product complex of the gas-phase reaction Hf(N(CH3)2)4 + cyclo[NHSiH2NHSiH2] → Hf(cyclo[NSiH2NHSiH2])(N(CH3)2)3 + HN(CH3)2, singlet; second reactant: a molecular model of a silazane ring of two Si; surface modeled: silicon nitride; ωB97X-D3(BJ); Hf···Si separation in the additional bonding contact between the reactants 2.97 angstrom; Mayer bond index of the additional Hf–Si bond joining the two reactants 0.18; N···Si separation in the additional bonding contact between the reactants 2.14 angstrom; Mayer bond index of the additional N–Si bond joining the two reactants 0.45; Hirshfeld partial charge summed over the first reactant's atoms 0.40 e